Simulation summary

monoclinic ZrO$_{2}$ [P2$_{1}$/c, monoclinic], As on the O site (AsO), charge -1, on the O site with 3 Zr at 2.05 to 2.16 Å, atom: Zr with 6 O at 2.07 to 2.35 Å and 1 As at 2.47 Å, 2.5 Å from the defect
functional: DFT (r2SCAN)
Zr Bader charge q (ground state): 2.42 e
Bader charge difference Δq of Zr (defective minus pristine crystal): -0.24 e